DFT results

| Crystal | Space group | Case | Method | Remark | ω_max(Γ) [cm-1] |
|---|---|---|---|---|---|
| MgZnO2 | Pmc21 | +1% uniaxial strain along [100] | PET-MAD-S 1.6 (machine-learned potential) | without LO-TO splitting | 559 |
| rhombohedral As1 Ga1 In1 Sb1 | R3m | - | vdW-DF-cx | without LO-TO splitting | 239 |